A nearest-neighbor H_i–Sr_La pair in hexagonal lanthana (charge -1, spin 1/2, about Cs symmetry, nucleus: O with 4 La at 2.34 to 2.45 Å and 1 H at 2.50 Å, 2.5 Å from the atom with the most spin, mean of 3 alike) was studied in HSE06 (remark: this charge is never the stable one), where its principal component of A(¹⁷O) with the smallest absolute value equals -1.90 MHz, its principal component of A(¹⁷O) with the second-largest magnitude equals -1.98 MHz, its largest-magnitude principal value of the ¹⁷O hyperfine tensor equals -27.8 MHz and its core spin-polarisation contribution to A_iso(¹⁷O) equals 7.31 MHz.
Within HSE06, a nearest-neighbor V_In–W_In pair in bixbyite indium(III) oxide (charge +1, spin 1/2, on the In site with 6 O at a mean 2.18 Å and the In site with 6 O at a mean 2.19 Å, about C1 symmetry, nucleus: O with 4 In at 2.16 to 2.22 Å, 2.66 Å from the atom with the most spin) (remark: this charge is never the stable one) is found to have a principal component of A(¹⁷O) with the smallest absolute value of 3.29 MHz, a principal component of A(¹⁷O) with the second-largest magnitude of 3.62 MHz, a largest-magnitude principal value of the ¹⁷O hyperfine tensor of -27.6 MHz and a core spin-polarisation contribution to A_iso(¹⁷O) of 8.58 MHz.
Within HSE06, interstitial Pt in α-Al2O3 in R-3c (charge -1, spin 1/2, about C1 symmetry, nucleus: O with 3 Al at 1.81 to 1.94 Å and 1 Pt at 2.23 Å, 2.23 Å from the atom with the most spin) (remark: this charge is never the stable one) is found to have a principal component of A(¹⁷O) with the smallest absolute value of -79.1 MHz, a principal component of A(¹⁷O) with the second-largest magnitude of -79.7 MHz, a largest-magnitude principal value of the ¹⁷O hyperfine tensor of -152 MHz and a core spin-polarisation contribution to A_iso(¹⁷O) of 19.4 MHz.
Within HSE06, a nearest-neighbor H_i–S_O pair in alpha-quartz silicon dioxide (charge 0, spin 1/2, about C1 symmetry, nucleus: O with 2 Si at 1.60 to 1.61 Å, 2.4 Å from the atom with the most spin) (remark: this charge is never the stable one) is found to have a principal component of A(¹⁷O) with the smallest absolute value of -23.5 MHz, a principal component of A(¹⁷O) with the second-largest magnitude of -23.6 MHz, a largest-magnitude principal value of the ¹⁷O hyperfine tensor of -34.5 MHz and a core spin-polarisation contribution to A_iso(¹⁷O) of 2.27 MHz.
Within HSE06, a nearest-neighbor Ga_Ge–Al_Ge pair in rutile germania (charge 0, spin 1, about Cs symmetry, nucleus: O with 1 Ge at 1.95 Å, 1 Al at 2.00 Å and 1 Ga at 2.06 Å, with the most spin) is found to have a principal component of A(¹⁷O) with the smallest absolute value of 36.5 MHz, a principal component of A(¹⁷O) with the second-largest magnitude of 37.9 MHz, a largest-magnitude principal value of the ¹⁷O hyperfine tensor of -155 MHz and a core spin-polarisation contribution to A_iso(¹⁷O) of 54.8 MHz.
A nearest-neighbor H_i–Sc_Zr pair in monoclinic zirconium dioxide (charge -1, spin 1/2, about C1 symmetry, nucleus: O with 4 Zr at 2.14 to 2.29 Å, 2.21 Å from the atom with the most spin) was studied in HSE06 (remark: this charge is never the stable one), where its principal component of A(¹⁷O) with the smallest absolute value equals 6.01 MHz, its principal component of A(¹⁷O) with the second-largest magnitude equals 8.40 MHz, its largest-magnitude principal value of the ¹⁷O hyperfine tensor equals -11.5 MHz and its core spin-polarisation contribution to A_iso(¹⁷O) equals 2.96 MHz.
A nearest-neighbor Ta_Hf–N_O pair in ordered Hf0.5Zr0.5O2 in Pc (polar orthorhombic phase, Hf and Zr in alternate (001) planes, charge -1, spin 1/2, on the O site with 2 Hf and 2 Zr at a mean 2.19 Å, about C1 symmetry, nucleus: O with 1 Ta at 2.07 Å, 1 Zr at 2.13 Å and 1 Hf at 2.15 Å, 2.07 Å from the atom with the most spin) was studied in HSE06, where its principal component of A(¹⁷O) with the smallest absolute value equals -1.28 MHz, its principal component of A(¹⁷O) with the second-largest magnitude equals 7.09 MHz, its largest-magnitude principal value of the ¹⁷O hyperfine tensor equals 7.23 MHz and its core spin-polarisation contribution to A_iso(¹⁷O) equals 0.32 MHz.
Mn on Y's site in cubic Y2O3 in Ia-3 (charge +1, spin 3/2, on the Y site with 6 O at a mean 2.28 Å, about S6 symmetry, nucleus: O with 1 Mn at 2.00 Å and 3 Y at 2.34 to 2.36 Å, 2.0 Å from the atom with the most spin, mean of 6 alike) was studied in HSE06, where its principal component of A(¹⁷O) with the smallest absolute value equals -3.30 MHz, its principal component of A(¹⁷O) with the second-largest magnitude equals -3.71 MHz, its largest-magnitude principal value of the ¹⁷O hyperfine tensor equals 9.68 MHz and its core spin-polarisation contribution to A_iso(¹⁷O) equals -1.80 MHz.
Within HSE06, Rh_i in monoclinic hafnia (charge 0, spin 1/2, about C1 symmetry, nucleus: O with 3 Hf at 2.09 to 2.15 Å and 1 Rh at 2.17 Å, 2.17 Å from the atom with the most spin) (remark: this charge is never the stable one) is found to have a principal component of A(¹⁷O) with the smallest absolute value of -23.1 MHz, a principal component of A(¹⁷O) with the second-largest magnitude of -23.3 MHz, a largest-magnitude principal value of the ¹⁷O hyperfine tensor of -50.1 MHz and a core spin-polarisation contribution to A_iso(¹⁷O) of 6.59 MHz.
Mn_Hf in hafnium orthosilicate (HfSiO4) in I41/amd (charge -1, spin 2, about C2v symmetry, nucleus: O with 1 Si at 1.61 Å, 1 Hf at 2.07 Å and 1 Mn at 2.22 Å, 2.22 Å from the atom with the most spin, mean of 2 alike) was studied in HSE06, where its principal component of A(¹⁷O) with the smallest absolute value equals -6.34 MHz, its principal component of A(¹⁷O) with the second-largest magnitude equals -6.99 MHz, its largest-magnitude principal value of the ¹⁷O hyperfine tensor equals -12.5 MHz and its core spin-polarisation contribution to A_iso(¹⁷O) equals 1.13 MHz.
Within HSE06, Ni on Ti's site in tetragonal SrTiO3 in I4/mcm (charge -1, spin 1/2, about C1 symmetry, nucleus: O with 1 Ni at 1.92 Å, 1 Ti at 1.92 Å and 4 Sr at 2.66 to 2.79 Å, 1.92 Å from the atom with the most spin) (remark: some of the distortion may be the host's own) is found to have a principal component of A(¹⁷O) with the smallest absolute value of -5.96 MHz, a principal component of A(¹⁷O) with the second-largest magnitude of -12.0 MHz, a largest-magnitude principal value of the ¹⁷O hyperfine tensor of -12.1 MHz and a core spin-polarisation contribution to A_iso(¹⁷O) of -3.06 MHz.
Within HSE06, Pd on Ga's site in beta-Ga2O3 in C2/m (charge -1, spin 1, on the Ga site with 6 O at a mean 2.00 Å, about Cs symmetry, nucleus: O with 2 Ga at 1.80 to 1.89 Å and 1 Pd at 2.16 Å, 2.16 Å from the atom with the most spin, mean of 2 alike) is found to have a principal component of A(¹⁷O) with the smallest absolute value of -26.8 MHz, a principal component of A(¹⁷O) with the second-largest magnitude of -26.9 MHz, a largest-magnitude principal value of the ¹⁷O hyperfine tensor of -53.8 MHz and a core spin-polarisation contribution to A_iso(¹⁷O) of 6.77 MHz.
Within HSE06, Li on Mg's site next to N on O's site in MgO in Fm-3m (charge 0, spin 1, about C2v symmetry, nucleus: O with 5 Mg at 2.06 to 2.09 Å and 1 Li at 2.16 Å, 2.98 Å from the atom with the most spin, mean of 4 alike) is found to have a principal component of A(¹⁷O) with the smallest absolute value of 0.13 MHz, a principal component of A(¹⁷O) with the second-largest magnitude of 0.17 MHz, a largest-magnitude principal value of the ¹⁷O hyperfine tensor of -8.62 MHz and a core spin-polarisation contribution to A_iso(¹⁷O) of 2.21 MHz.
Cr_Ti in anatase (titania) (charge +1, spin 1/2, about Cs symmetry, nucleus: O with 1 Cr at 1.78 Å and 2 Ti at 2.02 to 2.03 Å, 1.78 Å from the atom with the most spin) was studied in HSE06, where its principal component of A(¹⁷O) with the smallest absolute value equals 7.06 MHz, its principal component of A(¹⁷O) with the second-largest magnitude equals -11.4 MHz, its largest-magnitude principal value of the ¹⁷O hyperfine tensor equals 18.9 MHz and its core spin-polarisation contribution to A_iso(¹⁷O) equals -5.30 MHz.
S_O in wurtzite zinc(II) oxide (charge +1, spin 1/2, about C1 symmetry, nucleus: O with 4 Zn at 1.94 to 1.99 Å, 3.28 Å from the atom with the most spin) was studied in HSE06 (remark: this charge is never the stable one; not fully relaxed; probably depends on the cell's size; sensitive to the k-mesh), where its principal component of A(¹⁷O) with the smallest absolute value equals 3.23 MHz, its principal component of A(¹⁷O) with the second-largest magnitude equals 3.50 MHz, its largest-magnitude principal value of the ¹⁷O hyperfine tensor equals -16.3 MHz and its core spin-polarisation contribution to A_iso(¹⁷O) equals 5.58 MHz.
Within HSE06, a nearest-neighbor Y_Zr–Y_Zr pair in zircon (ZrSiO4) (charge -1, spin 1/2, about Cs symmetry, nucleus: O with 1 Si at 1.61 Å, 1 Y at 2.23 Å and 1 Zr at 2.23 Å, 2.97 Å from the atom with the most spin, mean of 2 alike) is found to have a principal component of A(¹⁷O) with the smallest absolute value of 0.47 MHz, a principal component of A(¹⁷O) with the second-largest magnitude of 0.61 MHz, a largest-magnitude principal value of the ¹⁷O hyperfine tensor of -11.9 MHz and a core spin-polarisation contribution to A_iso(¹⁷O) of 3.25 MHz.